First-principles data

At the DFT-PBEsol level, MgZn2Cd4O7 (Imm2) shows a transverse speed of sound in a polycrystal of 2.014 km/s and an elastic Debye temperature of 281.1 K.
At the HISS level, orthorhombic AcLuSe3 (Cmcm, #63) shows a transverse speed of sound in a polycrystal of 2.129 km/s and an elastic Debye temperature of 232.8 K.
According to PET-OMat-S (machine-learned potential), tetragonal V2Ni5Pd (I4/mmm, #139) has a transverse speed of sound in a polycrystal of 3.151 km/s and an elastic Debye temperature of 459.3 K.
According to PET-OMat-S (machine-learned potential), monoclinic ordered Cd0.25Hg0.25Zn0.5Te0.5Se0.5 (Cm, #8) has a transverse speed of sound in a polycrystal of 1.723 km/s and an elastic Debye temperature of 185.0 K.
According to DFT-PBEsol, tetragonal GaB4As4Sb (I-4, #82) has a transverse speed of sound in a polycrystal of 4.089 km/s and an elastic Debye temperature of 533.1 K.
At the DFT-PBEsol level, triclinic ordered AgZnInTe0.5Se2.5 (P1, #1) shows a transverse speed of sound in a polycrystal of 1.753 km/s and an elastic Debye temperature of 197.0 K.
At the DFT-PBEsol level, triclinic Cs2KLa3Te3Se3 (P1, #1) shows a transverse speed of sound in a polycrystal of 1.786 km/s, an elastic Debye temperature of 177.2 K and a hole mass (harmonic mean over directions) of 0.526 m_e.
At the DFT-PBEsol level, Hf2SiGeO8 (I-4m2) shows a transverse speed of sound in a polycrystal of 3.706 km/s and an elastic Debye temperature of 552.9 K.
At the MACE-MPA-0+D3(BJ) (machine-learned potential) level, LaY3Ag4Te8 (P1) shows a transverse speed of sound in a polycrystal of 1.811 km/s and an elastic Debye temperature of 195.4 K.
At the DFT-PBEsol level, orthorhombic ordered Zn0.25Hg0.75S0.25Se0.5Te0.25 (Pmm2, #25) shows a transverse speed of sound in a polycrystal of 1.490 km/s and an elastic Debye temperature of 165.8 K.
At the DFT-PBEsol level, orthorhombic GaSeS (Pmna, #53) (remark: doubtful: it relaxed to a cell whose proportions differ from the given one's by over 8%) shows a transverse speed of sound in a polycrystal of 1.941 km/s and an elastic Debye temperature of 226.2 K.
At the SOGGA11 level, orthorhombic Cd2SrS3 (Immm, #71) shows a transverse speed of sound in a polycrystal of 2.438 km/s and an elastic Debye temperature of 285.5 K.